First-principles data

one Pt atom on free-standing pristine monolayer MoS2 in the 1H phase, under 6% biaxial tension / r2SCAN+rVV10 (remark: not checked against measurements; assumes that the spin changes freely) / energy barrier for passing through the monolayer from the landing site 1.08 eV
1T-SnS2 monolayer, free-standing, with one top-side S point vacancy and one Ca atom / HSE06+rVV10 on r2SCAN+rVV10 geometries (remark: not checked against measurements; a trap on the path costs more to leave; from below, a trap on the path costs more to leave) / through-layer migration barrier for an atom landing on the upper face, relative to its landing site 1.41 eV / permeation barrier through the sheet from the lower side, relative to the adsorption site where the atom lands 1.87 eV
one Ca atom on a free-standing octahedral (1T) PtS2 monolayer missing one S atom from the upper face and a nearest S atom from the lower face / RPBE on r2SCAN+rVV10 geometries (remark: not checked against measurements; the empty opening is metastable) / energy barrier for passing through the monolayer from the landing site 2.29 eV
single Cl atom on a freestanding 1H-WS2 monolayer with one S vacancy in the top surface / HSE06-D3(BJ) on r2SCAN+rVV10 geometries (remark: r2SCAN+rVV10 missed the one such barrier measured; bonds of the sheet break open; the atom probably desorbs more easily than it passes; partly strain, at r2SCAN+rVV10's lattice constant) / activation energy for crossing the sheet downward from its landing site 8.16 eV / Eb (from below, from the landing site) 5.88 eV
one Pb atom on free-standing monolayer 1H-MoTe2 with one Te vacancy in the upper face / r2SCAN+rVV10 (remark: not checked against measurements; assumes that the spin changes freely) / through-layer migration barrier for an atom landing on the upper face, relative to its landing site 4.32 eV / permeation barrier through the sheet from the lower side, relative to the adsorption site where the atom lands 1.97 eV
one Mn atom on free-standing pristine monolayer 1H-WSe2, at 6% biaxial tension / HSE06+rVV10 on r2SCAN+rVV10 geometries (remark: not checked against measurements; a trap on the path costs more to leave; assumes that the spin changes freely) / energy barrier for passing through the monolayer from the landing site 0.62 eV
1T-TiS2 monolayer, free-standing, with one top-side S point vacancy and one Y atom / RPBE on r2SCAN+rVV10 geometries (remark: not checked against measurements) / through-layer migration barrier for an atom landing on the upper face, relative to its landing site 1.73 eV / permeation barrier through the sheet from the lower side, relative to the adsorption site where the atom lands 1.86 eV
one silicon atom on free-standing single-layer hexagonal BN containing a single boron vacancy / r2SCAN+rVV10 (remark: r2SCAN+rVV10 missed the one such barrier measured; only between two bound sites, not for getting free; leaving the opening costs more) / energy barrier for passing through the sheet from the landing site 2.26 eV